Simulation summary

[hybrid DFT (HSE06)] SiO2/4H-SiC(11-20) stack, Si atom (bonded to 3 C at 1.88 Å and 1 Si at 2.15 Å; bonded to the added Si; 6.8 Å into the 4H-SiC from the interface) at Si on C's site (charge 0; 6.8 Å into the 4H-SiC from the interface) in a stack (remark: one small model of the interface): intrinsic-atomic-orbital (IAO) charge of Si (ground state) = 0.81 e
[hybrid DFT (HSE06)] (110)Si/SiO2 structure, Si atom (bonded to 1 H at 1.59 Å and 3 Si at 2.34 Å; bonded to the added H; 9.0 Å into the Si from the interface) at interstitial H (charge +1; 7.8 Å into the Si from the interface) in a stack (remark: one small model of the interface): intrinsic-atomic-orbital (IAO) charge of Si (ground state) = 0.22 e